At the LDA level, BeZnTe2 [R3m] ((0001) in-plane biaxial strain of +3%) shows an energy relative to the unstrained cell of 16.05 meV/atom and a mean in-plane stress, positive in tension of 3.424 GPa. At the LDA level, Zn2CdHgS3Se [Amm2] ((100) in-plane biaxial strain of +2.25%) shows an energy relative to the unstrained cell of 7.819 meV/atom and a mean in-plane stress, positive in tension of 2.512 GPa.